First-principles data

ScPd2Ga (Fm-3m) by DFT-r2SCAN → magnetization M 0.0 μB/atom
Cs8Ga7TcO16(OH)4 (P1) by r2SCAN+rVV10 → magnetization M 0.0 μB/atom
Ru3H (P-3m1) by DFT-r2SCAN → magnetization M 0.0 μB/atom
KNaRu2O6 (P4/mmm) by DFT-r2SCAN → magnetization M 0.0 μB/atom
Mn3Ni4Ge (P4/mmm) by DFT-r2SCAN (remark: the magnetic order is undecided) → magnetization M 1.8 μB/atom
ZnBe2Se3 (P3_1) by r2SCAN+rVV10 → magnetization M 0.0 μB/atom
Sr4RuO6 (R-3c) by DFT-r2SCAN → magnetization M 0.0 μB/atom
SrSn2O5 (Cmmm) by DFT-r2SCAN → magnetization M 0.0 μB/atom